Compound & Case & Functional & Remark & per-cell infrared absorption intensity for light polarized normal to the surface [km/mol] \\
\hline
H/Si(001)-(2×1) & band of the scissor of SiH2 bonded to two Si (one mode per cell) at the reacting site before the step H* + H* → H2(g) (with one atom from each of two neighbouring top atoms that aren't dimerised (SiH-H and GeH-H); each site atom also has an outer H), 2.4 nm² per periodic cell & rev-vdW-DF2 & not checked against measurements & 15 \\